Simulation summary

Calculations on W2ScKO8 (C2/m) with r2SCAN with independent particles and HSE06's gap, where absorption reaches 1 per μm (remark: by direct transitions alone, 0.16 eV above the indirect gap) yield a photon energy at which the absorption coefficient reaches 1 μm⁻¹ of 4.95 eV.